Simulation summary

PBE+D3(BJ) predicts that a 2D sheet of FeMn2O6 (Cmce) (number of layers: 1) (remark: not the ground state) has a cleavage energy E_cl of 0.24 J/m².